DFT results

formula; space group; case; theory; average DOS within approximately ±0.4 eV of the Fermi level [states/eV per atom]
orthorhombic perovskite calcium iridate; -; -; DFT-HSE06; 0.337
WC-type molybdenum monocarbide; -; Li incorporated on the Mo sublattice, sublattice concentration 1/18; DFT-HSE06; 0.198
CaLa9Y2; P4/mmm; neutral Y vacancy, 24-atom cell; r2SCAN+SOC; 1.423
CoIrLa₆; R-3, rhombohedral; Ni incorporated on the Co sublattice, sublattice concentration 1/4; DFT-PBEsol; 1.187